Compound  Space group  System  Theory  σ_hyd (tensile, mean linear strain 0.8%) [GPa]  σ_hyd (tensile, mean linear strain 2%) [GPa]  σ_hyd (tensile, mean linear strain 4%) [GPa]
RuSi  Pm-3m  in hydrostatic tension  RPBE  5.53  12.6  21.7